Simulation summary

We ran r²SCAN+rVV10 on the (01-1) surface of O11P2Si3 (#1) (remark: may be polar) and found that its surface energy is 1.47 J/m².
We ran r2SCAN on the (0001) surface of B2Ni7Sc3 (#166) (spin polarization neglected) and found that its surface energy is 2.10 J/m².
We ran r²SCAN+rVV10 on the (001) surface of Cs3Ag2H4Br4F5 (P-42m) and found that its surface energy is 0.34 J/m².
When the (100) surface of Al6Au5O12 (#38) is calculated with r2SCAN (remark: may be polar), the surface energy is 0.84 J/m².
When the (001) surface of K2NiF4-type CdCl4Rb2 is calculated with r²SCAN+rVV10, the surface energy is 0.17 J/m².
We ran PBEsol on the (0001) surface of HgN3Zr4 (#194) and found that its surface energy is 1.68 J/m².
We ran r2SCAN on the (100) surface of ε-Al8Fe5 and found that its surface energy is 1.64 J/m².
When the (111) surface of SrTaO3 (Pnma) is calculated with r2SCAN, the surface energy is 1.25 J/m².
When the (011) surface of La5Mn4O24Sr3Ta4 (#1) is calculated with r2SCAN, the surface energy is 1.06 J/m².
When the (010) surface of GeRh2Sb (#26) is calculated with r2SCAN, the surface energy is 1.45 J/m².
When the (010) surface of CdN6Sb2Zn3 (#4) is calculated with r²SCAN+rVV10 (remark: may be polar), the surface energy is 1.09 J/m².
When the (10-17) surface of NiP2S6Sn (#146) is calculated with r²SCAN+rVV10, the surface energy is 0.19 J/m².
When the (100) surface of KO12Ta2Te2Tl (#44) is calculated with r2SCAN, the surface energy is 1.06 J/m².
When the (110) surface of TlCuMg24Cd6S32 (P-43m) is calculated with r2SCAN, the surface energy is 0.63 J/m².
When the (10-12) surface of Mg2ZrN2 (P-3m1) is calculated with r²SCAN+rVV10, the surface energy is 1.17 J/m².
We ran LDA on the (116) surface of Hg2Pd5Y (#139) and found that its surface energy is 1.42 J/m².